1. CaRu$_3$SnGe (P$\bar{6}$m2): PET-OMat-S (machine-learned potential) (remark: without LO-TO splitting) maximum zone-center phonon frequency (no LO-TO splitting) 270 1/cm
2. PdInNiSn$_2$ (P3m1): HISS theoretical bandgap energy 0.00 eV
3. 2H-YCuO$_2$ (P6$_3$/mmc), (0001) biaxial strain, ε$_∥$ = +1%, ε$_⊥$ = 0: DD-PBE0 theoretical bandgap energy 4.39 eV; vs measured: unstrained YCuO2 (phase not stated): optical gap 3.5 eV
4. CaCl4 (P-1): PBEsol volume 25.8 Å³ per atom
5. MgScSi$_2$ (P4/mmm): HSE06 lowest ω$_{opt}$(Γ) (< 0 if imaginary) 146.6 1/cm
6. Nb$_3$W$_2$Al (P4/mmm), fixed V$_3$W$_2$Al cell: LDA DOS within ~0.2 eV of E$_F$ 0.582 states/eV per atom
7. CaRu$_2$SiP (I4mm), fixed SrRu$_2$SiP cell: PBEsol phonon-induced electrical resistivity parallel to the basal plane at room temperature 25.50 uOhm cm, c-axis resistivity due to electron-phonon scattering at room temperature 25.46 uOhm cm, electron-phonon coupling constant λ 0.365, electron MFP at room temperature 6.110 nm
8. Ba4NiPt (P2/m): SevenNet-0 (machine-learned potential) maximum zone-centre vibrational frequency of the computational cell 105.3 1/cm, mixing energy relative to Ba$_2$Pt and Ba$_2$Ni in the R$\bar{3}$m structure 3.488 meV atom⁻¹
9. YSc$_2$InN$_4$ (Pmmm): AM05 (remark: doubtful: it includes the strain energy of another functional's geometry) E$_{form}$ -1.29 eV/atom
10. La4S2TeSeH4 (C2/m), +2.4% biaxial strain in the (001) plane, other dimensions held: r2SCAN average nearest-neighbor distance 2.638 angstrom, shortest La–X distance (X in the first shell) 2.366 angstrom, maximum first-shell bond length around lanthanum 2.443 angstrom
11. TaNi5 (P-62m): r2SCAN lattice parameter a 4.428 angstrom, lattice parameter c 4.057 angstrom, density ρ 11.43 g cm⁻³, average nearest-neighbor distance 2.488 angstrom, shortest Ni–X distance (X in the first shell) 2.470 angstrom, maximum first-shell bond length around nickel 2.741 angstrom
12. ordered Al$_{0.6}$Ga$_{0.2}$In$_{0.2}$N (Imm2): PBEsol E$_{form}$ -0.69 eV/atom